{"formula": "Pr4TlTe3", "sg": "I4/mmm, #139", "xc": "r2SCAN+rVV10", "K0 [GPa]": 60}